{"compound": "ZrCl4 adsorbed on bare TaC(100)", "system": "coverage 0.78 per nm², intact", "method": "r2SCAN+rVV10", "shortest interfacial Cl-Ta bond, adsorbate Cl to substrate Ta [angstrom]": 2.62, "shortest interfacial Zr-C bond, adsorbate Zr to substrate C [angstrom]": 2.11, "largest Zr-Cl bond length change upon adsorption [angstrom]": 0.177}